## reaction MoCp2Cl2* + Al(CH3)3* → MoCp2Cl* + Al(CH3)3Cl* on Mo(110)
harmonic transition-state theory on rev-vdW-DF2 results
remark: this method missed its lab check on barriers; a pose with a barely broken bond is lower; the barrier may be far too high, as the path may not begin at the reactant's lowest pose; DFT didn't follow the whole path
log10(k$_{rev}$/s⁻¹) at 300 °C, per site at unit coverages: -17.1

## atomic C adsorbed on Rh(111) precovered with 5.0 CH3C per nm², 1.01 nm² cell
rev-vdW-DF2 results
net charge of the adsorbed species by Bader analysis: -0.42 e
work-function difference between the surface with and without the adsorbate: 0.04 eV
maximum harmonic vibrational wavenumber of the adsorbate: 563 cm⁻¹

## amorphous SiOCN with 11 at.% H (Si$_{40}$O$_{40}$N$_{18}$C$_{10}$H$_{14}$ model), reaction Si-C + H2 → Si-H + H-C of one molecule with one Si-C bond, mean value for 3 representative bonds
r²SCAN+rVV10 results
remark: barely checked against measurements; the glass is a bond-switching model; probably about 0.2 eV too low, to judge by coupled cluster on molecules
energy of the activated complex relative to the free gas and the bare glass: 3.04 eV
reaction barrier measured from the molecule's most stable state beside the bond: 2.53 eV

## niobium (Im$\bar{3}$m), fully relaxed (112)[$\bar{1}$$\bar{1}$1] shear deformation
DFT (r2SCAN) results
remark: the structure may change to another form before the highest stress
relative volume change at 2.4% shear strain: 0.0 %
relative volume change at 3% shear strain: 0.0 %
relative volume change at 3.5% shear strain: 0.1 %
relative volume change at 5.2% shear strain: 0.1 %
relative volume change at 7% shear strain: 0.1 %
relative volume change at 10.5% shear strain: 0.3 %